Calculated properties

According to r2SCAN+rVV10, rhombohedral InSe(0001) with an AlInAs2(100) [zincblende (110)] overlayer has a work of separation of 0.208 J/m², a shortest distance across of 3.42 Å and an interface dipole of 0.00161 eV.